Simulation summary

## amorphous In-Ga-Zn-O (In:Ga:Zn = 2:2:1), In atom (bonded to 5 O at 2.06 to 2.31 Å), defect-free quenched configuration #1
HSE06 on r2SCAN geometries results
remark: such values missed their lab check, which had only other elements; a learned potential made the glass; the sign means little, as η is near 1
indium-115 quadrupolar coupling C_Q: -96 MHz

## third intermediate in the aqueous cleavage of the Si-N bond of SiF3-NH2 (a cluster model of silicon nitride) by HF, 3 further explicit waters, etchant at 1 mol/L, associative path; at this point: adduct
ωB97M-V/SMD//B3LYP-D4 results
WBI(Si–N_leaving): 0.45
IAO partial charge of the central Si: 1.99 e
IAO atomic charge on the departing N atom: -0.77 e
WBI(Si–O, new bond): 0.41